[HSE06 on r2SCAN geometries] Ta interstitial in a-Si₃N₄, averaged over cells with only the lowest-energy site of each counted (remark: not checked against measurements; a learned potential made the glass; the guest binds to a flaw of the glass in some cells; charge or spin leaves the guest in some cells): donor level (+/0) above Ev = 2.47 eV